Calculated properties

## ZrNbCN in Pmma, -0.5% biaxial strain in the (001) plane
GGA-PBEsol results
density of states within about 0.2 eV of the Fermi energy: 0.231 states/eV per atom
elastic strain energy: 1.229 meV atom⁻¹
half-trace of the in-plane stress tensor (compression negative): -3.252 GPa

## iron magnesium germanide (FeMg6Ge2) in P-62m, hexagonal
r²SCAN results
remark: doubtful: the run may have ended in a false, metastable or unconverged electronic or spin state
density of states within about 0.2 eV of the Fermi energy: 0.421 states/eV per atom
degree of spin polarisation around EF: -23.94 %
maximum atom-resolved spin moment: 2.684 Bohr magnetons

## intermetallic AuZn5 in P-62m, hexagonal
HSE results
density of states within about 0.2 eV of the Fermi energy: 0.131 states/eV per atom

## intermetallic MgHfRh4Zn2 in P4/mmm, tetragonal
DFT-LDA results
density of states within about 0.2 eV of the Fermi energy: 0.352 states/eV per atom

## chromium ruthenium silicide (CrRu5Si4) in P4/mmm, tetragonal
mBEEF results
remark: not the ground state
density of states within about 0.2 eV of the Fermi energy: 0.243 states/eV per atom
maximum atom-resolved spin moment: 2.787 Bohr magnetons

## intermetallic NbCo2Ir in Fm-3m, cubic, using the NbCo2Al cell parameters
GGA-PBEsol results
density of states within about 0.2 eV of the Fermi energy: 1.951 states/eV per atom
average Fermi velocity: 1.790 10⁵ m/s
degree of spin polarisation around EF: -66.93 %
maximum atom-resolved spin moment: 1.016 Bohr magnetons

## zirconium telluride (ZrTe) in P-6m2, hexagonal, ε_[11-20] = +2.4%, uniaxial
LAK results
density of states within about 0.2 eV of the Fermi energy: 0.134 states/eV per atom

## strontium hafnium tin selenide (Sr2HfSnSe6) in P4mm, tetragonal
HSE results
density of states within about 0.2 eV of the Fermi energy: 0.268 states/eV per atom

## Zr4P3O in Cmmm, orthorhombic
HSE results
density of states within about 0.2 eV of the Fermi energy: 0.434 states/eV per atom

## MgScZn in P4/nmm
HSE results
density of states within about 0.2 eV of the Fermi energy: 0.550 states/eV per atom

## intermetallic Ca3In in Cmcm, orthorhombic
GGA-PBEsol results
density of states within about 0.2 eV of the Fermi energy: 0.952 states/eV per atom

## manganese copper phosphide (MnCu5P) in P4/mmm, tetragonal
WC results
density of states within about 0.2 eV of the Fermi energy: 0.474 states/eV per atom
degree of spin polarisation around EF: -21.96 %
maximum atom-resolved spin moment: 3.679 Bohr magnetons

## nickel boride (NiB4) in R-3m, rhombohedral
DFT-LDA results
density of states within about 0.2 eV of the Fermi energy: 0.174 states/eV per atom

## intermetallic TiMn2In in P4/mmm, tetragonal, using the TiMn2Al cell parameters
WC results
density of states within about 0.2 eV of the Fermi energy: 0.584 states/eV per atom
average Fermi velocity: 2.451 10⁵ m/s
degree of spin polarisation around EF: -43.77 %
maximum atom-resolved spin moment: 1.673 Bohr magnetons

## yttrium germanide (Y3Ge7) in Cmmm, orthorhombic, under biaxial strain of +3.6% in the (001) plane
WC results
density of states within about 0.2 eV of the Fermi energy: 0.382 states/eV per atom

## intermetallic AgPt7 in R-3m, rhombohedral
r²SCAN results
density of states within about 0.2 eV of the Fermi energy: 1.488 states/eV per atom

## strontium gold antimonide (SrAu4Sb4) in I4/m, tetragonal, using the SrAu4Bi4 cell parameters
HSE results
density of states within about 0.2 eV of the Fermi energy: 0.319 states/eV per atom

## intermetallic HfZrInAl in P4mm, tetragonal
GGA-PBEsol results
density of states within about 0.2 eV of the Fermi energy: 0.723 states/eV per atom
average Fermi velocity: 3.977 10⁵ m/s

## intermetallic Ti4Mo3 in Cm, monoclinic, at p = 10 GPa
GGA-PBEsol results
density of states within about 0.2 eV of the Fermi energy: 1.137 states/eV per atom

## scandium copper silicide (ScCu2Si2) in I4/mmm, tetragonal, at p = 16 GPa
GGA-PBEsol results
density of states within about 0.2 eV of the Fermi energy: 0.224 states/eV per atom

## V2CrS4Se2 in P3m1, trigonal
DFT-LDA results
remark: doubtful: the smearing may have much effect on the result
density of states within about 0.2 eV of the Fermi energy: 0.778 states/eV per atom
maximum atom-resolved spin moment: 0.001 Bohr magnetons

## intermetallic Cu2CoSn in F-43m, cubic
SCAN results
density of states within about 0.2 eV of the Fermi energy: 0.670 states/eV per atom
average Fermi velocity: 4.816 10⁵ m/s

## intermetallic Co2Mg3 in P-3m1, trigonal
WC results
density of states within about 0.2 eV of the Fermi energy: 1.271 states/eV per atom
degree of spin polarisation around EF: -62.11 %
maximum atom-resolved spin moment: 1.092 Bohr magnetons

## intermetallic YCuAlGa in Cmc2_1, orthorhombic
MS-B86bl results
density of states within about 0.2 eV of the Fermi energy: 0.418 states/eV per atom

## Po3P2 in R-3m, rhombohedral
N12 results
density of states within about 0.2 eV of the Fermi energy: 0.204 states/eV per atom

## intermetallic Mg3Pt3Zn2 in Immm, orthorhombic, +1.5% equibiaxial strain in (001), other strain components zero
GGA-PBEsol results
density of states within about 0.2 eV of the Fermi energy: 0.263 states/eV per atom
elastic strain energy: 5.463 meV atom⁻¹
half-trace of the in-plane stress tensor (compression negative): 3.837 GPa

## Cu2Se in P-3m1
DFT-LDA results
density of states within about 0.2 eV of the Fermi energy: 0.474 states/eV per atom

## Cr in Im-3m, cubic
r²SCAN results
density of states within about 0.2 eV of the Fermi energy: 0.615 states/eV per atom
average Fermi velocity: 5.657 10⁵ m/s

## barium silver fluoride (BaAgF6) in R-3m, rhombohedral
r2SCAN-L results
density of states within about 0.2 eV of the Fermi energy: 0.696 states/eV per atom

## intermetallic MnFe3 in Pmma, orthorhombic, ε_[100] = +1.5%, uniaxial
r²SCAN results
density of states within about 0.2 eV of the Fermi energy: 0.746 states/eV per atom
degree of spin polarisation around EF: -60.92 %
maximum atom-resolved spin moment: 3.587 Bohr magnetons
elastic strain energy: 2.122 meV atom⁻¹
uniaxial stress σ (positive in tension): -2.735 GPa

## niobium vanadium chromium nitride (NbV2CrN4) in Cmmm, orthorhombic
GGA-PBEsol results
density of states within about 0.2 eV of the Fermi energy: 0.815 states/eV per atom
degree of spin polarisation around EF: 6.25 %
maximum atom-resolved spin moment: 1.872 Bohr magnetons

## FeNi in Pm-3m, on the lattice of FePd
vdW-DF-cx results
density of states within about 0.2 eV of the Fermi energy: 1.842 states/eV per atom
average Fermi velocity: 2.404 10⁵ m/s
degree of spin polarisation around EF: -80.45 %
maximum atom-resolved spin moment: 2.983 Bohr magnetons
experiment: unstrained Fe0.5Ni0.5 (alloy, Fm-3m): ordered moment = 2.6 μB (for Fe, neutron diffraction and magnetometry)